Simulation summary

PBE gives marcasite-type ruthenium diantimonide (Pnnm) ((001)-plane biaxial strain: +1.2%) a maximum first-shell Ru–neighbour separation r_max of 2.694 Å and a lattice strain perpendicular to the (001) planes of -0.589 %.
PBEsol gives monoclinic Co₂Rh₃Ru (C2/m) ((001)-plane biaxial strain: +2.4%) a maximum first-shell Ru–neighbour separation r_max of 2.699 Å and a lattice strain perpendicular to the (001) planes of -1.124 %.
LDA predicts that monoclinic Al₂CoRu (P2₁) ((100)-plane biaxial strain: -1.5%) has a maximum first-shell Ru–neighbour separation r_max of 2.893 Å and a lattice strain perpendicular to the (100) planes of 1.350 %.
PBE gives orthorhombic Ge₂RbRu₂ (Fddd) ((100)-plane biaxial strain: -2%) a maximum first-shell Ru–neighbour separation r_max of 2.433 Å and a lattice strain perpendicular to the (100) planes of 2.857 %.
PBE predicts that monoclinic Ge₂NiRu (P2₁) (pressurized to 12 GPa) has a maximum first-shell Ru–neighbour separation r_max of 2.978 Å and a relative volume variation of -6.159 %.
PBEsol predicts that löllingite-type ruthenium diarsenide (pressurized to 16 GPa) has a maximum first-shell Ru–neighbour separation r_max of 2.416 Å and a relative volume variation of -7.614 %.
r2SCAN gives orthorhombic O₈Ru₃W (Pmmm) ((001)-plane biaxial strain: +0.5%) a maximum first-shell Ru–neighbour separation r_max of 2.032 Å and a lattice strain perpendicular to the (001) planes of -0.256 %.
PBE gives Zr2VRu3Si3 (Amm2) (+1.2% biaxial strain in the (001) plane) a maximum first-shell Ru–neighbour separation r_max of 3.059 Å and a lattice strain perpendicular to the (001) planes of -0.915 %.